First-principles data

| compound | symmetry | case | theory | remark | theoretical energy gap [eV] |
|---|---|---|---|---|---|
| BeS2Zn | I-42d | - | HSE12s | - | 4.2 |
| AlB8TaTi2 | P6/mmm | - | GGA-PBEsol | - | 0.0 |
| Fe5V3 | R32 | - | r2SCAN+rVV10 | doubtful | 0.0 |
| CdMgPb4S2Se4 | Cm | - | DD-r2SCANH | - | 1.9 |
| Ag2Ga2S3Te | C2 | -0.75% biaxial strain parallel to (010) | revPBE0 | - | 2.6 |
| AsLa2Sb | P4/mmm | - | SCAN | - | 0.0 |
| HgI4Ti2 | C2/m | - | rVV10 | doubtful: the gap is so narrow that the bands may be crossed or inverted | 0.0 |
| CaBiAsO6 | P312 | +1% biaxial strain in the (11-20) plane | HSE06 hybrid DFT | - | 3.2 |